Calculations on D023 TiAl3 (I4/mmm) with DFT-r2SCAN yield a heat of formation of -0.44 eV atom⁻¹. Measurements on TiAl3 (γ, I4/mmm) find a formation enthalpy of -142.3 kJ/mol.

Calculations on TlBH4 (P4_2/nmc) with DFT-HSE06 yield a calculated bandgap energy of 4.54 eV.

Calculations on SnPbS2 (Pmc2_1) with DFT-HSE06 yield a calculated bandgap energy of 1.16 eV. Experiment gives SnPbS2 (Pnma) an optical gap of 1.05 eV.

Calculations on Ca3AsN (Imma) with r2SCAN+rVV10 yield a lowest optical phonon frequency of 21 1/cm, a highest optical phonon frequency for q → 0 including the nonanalytic term of 485 1/cm and a total width Δω of the hyperbolic spectral ranges of 86 1/cm.